When Na$_2$PtSe$_2$ (Cmc2$_1$) is calculated with MN12-SX, the calculated min. direct gap is 2.538 eV.
We ran HSE on K$_2$AcScSe$_4$ (P2/m) (constrained to the K$_2$AcYSe$_4$ lattice) and found that its calculated energy band gap is 2.8 eV.